Simulation summary

Q: What does SCAN+rVV10 give for As on the Te site (site 2 of 5) in ordered Ga1.5Al0.5Se0.5Te2.5 (space group #8) (sublattice concentration 1/15)?
A: The computed widest gap near the Fermi level is 1.024 eV and the computed gap between filled and empty levels is 0.000 eV.

Task: estimate the B1WC result for GaTlK2F6 (space group #148).
Answer: computed widest gap near the Fermi level 6.093 eV and computed gap between filled and empty levels 6.093 eV